Simulation summary

At the r2SCAN level, Mo diffusing interstitially in hexagonal Ti₅Si₃ [P6₃/mcm] (remark: not checked against measurements; a lower, disordered structure isn't counted; a lower path may be missing) shows a migration energy along [001] of 0.51 eV, a highest saddle-point energy along the Mo diffusion path relative to bulk Mo of 3.32 eV and an Em for the direct interstitial mechanism, solute never residing on a host site of 0.39 eV. At the r²SCAN+rVV10 level, a self-standing CeO₂(110) film of 9 cationic layers derived from the bulk Fm-3m fluorite structure (nothing adsorbed on either face) (remark: not checked against measurements) shows a mean metal–ligand bond distance ⟨d⟩ in metal layer 1 numbered from the surface and averaged over the two faces of 2.274 Å, a mean metal–ligand bond distance ⟨d⟩ in metal layer 2 numbered from the surface and averaged over the two faces of 2.351 Å, a mean metal–ligand bond distance ⟨d⟩ in metal layer 3 numbered from the surface and averaged over the two faces of 2.348 Å, a mean metal–ligand bond distance ⟨d⟩ in metal layer 4 numbered from the surface and averaged over the two faces of 2.351 Å and a mean metal–ligand bond distance ⟨d⟩ in metal layer 5 numbered from the surface and averaged over the two faces of 2.349 Å.